According to r²SCAN on r²SCAN+rVV10 geometries, an O atom (bonded to C, and to Ga of the surface; accepting an H bond from O) of intact adsorbed hexafluoroacetylacetone (enol) on bare (010)-oriented β-Ga₂O₃ surface (coverage = 0.73/nm2) (remark: the surface is metastable, as it has a lower form; at best metastable, as a reacted form is lower; a bond of the surface opens) has an O Bader charge (ground state) of -1.18 e, a net Bader charge of the core-ionized oxygen atom, core-hole charge included of -0.69 e and a core-hole-induced increase in the adsorbate's Bader electron count (overestimates CT) of 0.32.